First-principles data

When an ordered monolayer of the thiol C6HF5S (R-SH → RS* + ½ H2, R = pentafluorophenyl) on bare Ni(111) (3.21 molecules per nm², 2 per cell) is calculated with BEEF-vdW on rev-vdW-DF2 geometries (remark: not checked against measurements), the reaction energy per molecule relative to the uncoated surface and gas-phase molecules (negative = favorable) is -1.42 eV and the Φ_bare is 5.28 eV.
When the reaction N-TaCl4* + N2H4 → N-TaCl3(NHNH2)* + HCl (co-reactant's ligand exchange; following N-H* + TaCl5 → N-TaCl4* + HCl; the grafted Ta is bonded to one N of the surface; one surface proton has also moved) on β-Si₃N₄(0001) with NH₂ at 6.0 × 10¹⁴ cm⁻² and NH at 6.0 × 10¹⁴ cm⁻² (1.50 nm² surface cell) is calculated with HSE06-D3(BJ)//r2SCAN+rVV10, the calculated thin-slab band gap including surface states before the reaction is 3.42 eV, the slab HOMO energy vs. vacuum before reaction is -6.55 eV and the energy of the slab's lowest unoccupied state relative to the vacuum level before reaction is -3.12 eV.